Computed values

nitrogen substituting for oxygen near the interface of amorphous Al2O3 on amorphous InGaZn4O7, layer: amorphous Al2O3, distance from interface 1: 0.3 Å, bonded atoms: 1 Al + 1 Ga + 2 Zn by HSE (remark: one site in one model; a metastable level; includes a wider rearrangement of the stack; not converged with the cell's size; this method missed its lab check) -> (+4/+3) charge transition level above the VBM of amorphous InGaZn4O7 1.53 eV, (+4/+3) charge transition level below the CBM of amorphous InGaZn4O7 0.95 eV, (+4/+3) charge transition level above the VBM of amorphous Al2O3 1.40 eV, (+4/+3) charge transition level below the CBM of amorphous Al2O3 4.04 eV, (+1/0) charge transition level above the VBM of amorphous InGaZn4O7 1.28 eV, (+1/0) charge transition level below the CBM of amorphous InGaZn4O7 1.20 eV